Calculated properties

Task: estimate the DFT-r2SCAN result for ZrPd$_2$Zn$_3$ in P4mm.
Answer: closest Pd–Zn contact distance 2.63 Å and closest Zr–Pd contact distance 2.88 Å

Q: What does DFT-HSE06 give for Pb2In3PaTe6 in C2/m?
A: The theoretical bandgap energy is 0.9 eV.